Within DFT-r2SCAN, FeRuTaZr [P4mm] is found to have a nearest-neighbour Ta–Fe distance of 2.65 angstrom, a nearest-neighbour Ta–Ru distance of 2.72 angstrom and a nearest-neighbour Zr–Fe distance of 2.79 angstrom.

Within r2SCAN+rVV10, Ba2Bi3InPt4 [P-4m2] is found to have a Ba 5p electron count per atom (filled states) of 6.0, a DOS-weighted average of E − E_F over occupied Ba 5p states of -13.63 eV, a Pt 5d electron count per atom (filled states) of 9.2, a DOS-weighted average of E − E_F over occupied Pt 5d states of -3.08 eV, an In 5s electron count per atom (filled states) of 1.4 and a DOS-weighted average of E − E_F over occupied In 5s states of -5.66 eV.

Mo4Nb4V3 [C2/m] was studied in DFT-r2SCAN, where its reflectance at 450 nm equals 59 %, its reflectance at 550 nm equals 62 %, its reflectance at 633 nm equals 62 % and its reflectance at 650 nm equals 62 %.

Cl4CrTl2 [I4/mmm] was studied in DFT-HSE06, where its calculated min. direct gap equals 1.71 eV.